Computed values

the aqueous cleavage of the Si-O bond of Si(CH3)(OH)2-OSi(OH)3 (a cluster model of a low-k organosilicate) by OH⁻ with N(CH3)4⁺, 3 further explicit waters, etchant at 1 mol/L, its parts already together, associative path; B3LYP-D4/C-PCM (remark: this method missed its lab check); Gibbs energy rise at 25 °C (between the two points that set ωB97M-V's barrier) 86.2 kJ/mol
reaction in which OH⁻, accompanied by N(CH3)4⁺, splits the Si–N bond of the silicon nitride model fragment Si(NH2)(OH)2-NH2 in an aqueous medium, 1 M pre-complexed etchant, +3 explicit H2O, associative route; B3LYP-D4/C-PCM (remark: this method missed its lab check; ωB97M-V's Si-N barriers are far below those from measured etch rates); Gibbs energy rise at 25 °C (between the two points that set ωB97M-V's barrier) 65.6 kJ/mol
aqueous-phase Ga–N bond scission by HF + H3O⁺ in the GaN model cluster Ga(OH)F(H2O)-NHGa(OH)2(H2O), route starting with metal binding of the new group, in 1 M pre-associated etchant with 3 extra explicit solvent waters; B3LYP-D4/C-PCM (remark: this method missed its lab check; the metal has fewer neighbors than in many solids, so may react far more easily than its film; the metal may hold too few waters; ωB97M-V's barriers on metals are below measured ones; forms with a further bridge, which can be much lower, were left out); Gibbs energy rise at 25 °C (between the two points that set ωB97M-V's barrier) 88.2 kJ/mol
the aqueous cleavage of the Sn-O bond of Sn(OH)3-OIn(OH)2(H2O) (a cluster model of an oxide of In, Ga, Zn or Sn, such as IGZO or ITO) by acid hydrolysis with H3O⁺, 3 further explicit waters, etchant at 1 mol/L, hydrolysis; B3LYP-D4/C-PCM (remark: this method missed its lab check; the metal has fewer neighbors than in many solids, so may react far more easily than its film; the metal may hold too few waters; ωB97M-V's barriers on metals are below measured ones; forms with a further bridge, which can be much lower, were left out); Gibbs energy rise at 25 °C (between the two points that set ωB97M-V's barrier) 51.2 kJ/mol
rupture of the Hf-O bond in Hf(OH)3-OAl(OH)2(H2O), a doped or mixed HfO2 cluster model, by HCl (aq), adduct-free direct pathway, 1 M etchant as a preformed complex, 3 added explicit waters; B3LYP-D4/C-PCM (remark: this method missed its lab check; the metal has fewer neighbors than in many solids, so may react far more easily than its film; the metal may hold too few waters; ωB97M-V's barriers on metals are below measured ones; forms with a further bridge, which can be much lower, were left out); Gibbs energy rise at 25 °C (between the two points that set ωB97M-V's barrier) 77.4 kJ/mol
aqueous cleavage of the Si-O bond of Si(CH=CH2)(CH3)2-OSiH3 (a cluster model of a silylated oxide or low-k film) by F⁻, associative pathway, 3 additional explicit waters, etchant concentration 1 mol/L; B3LYP-D4/C-PCM (remark: this method missed its lab check); Gibbs energy rise at 25 °C (between the two points that set ωB97M-V's barrier) 96.4 kJ/mol
aqueous cleavage of the Ga-O bond of Ga(OH)2(H2O)-OZn(OH)(H2O)2 (a cluster model of an oxide of In, Ga, Zn or Sn, such as IGZO or ITO) by oxalic acid, microsolvated by 3 extra waters, 1 mol/L etchant, metal binds the entering ligand first; B3LYP-D4/C-PCM (remark: this method missed its lab check; the metal has fewer neighbors than in many solids, so may react far more easily than its film; the metal may hold too few waters; ωB97M-V's barriers on metals are below measured ones; forms with a further bridge, which can be much lower, were left out); Gibbs energy rise at 25 °C (between the two points that set ωB97M-V's barrier) 64.8 kJ/mol
Zn-O bond cleavage in Zn(OH)(H2O)2-OIn(OH)2(H2O) (a cluster model for In, Ga, Zn or Sn oxides such as IGZO or ITO) by aqueous HCl, route starting with metal binding of the new group, in 1 M pre-associated etchant with 3 extra explicit solvent waters; B3LYP-D4/C-PCM (remark: this method missed its lab check; the metal has fewer neighbors than in many solids, so may react far more easily than its film; the metal may hold too few waters; ωB97M-V's barriers on metals are below measured ones; forms with a further bridge, which can be much lower, were left out); Gibbs energy rise at 25 °C (between the two points that set ωB97M-V's barrier) 47.8 kJ/mol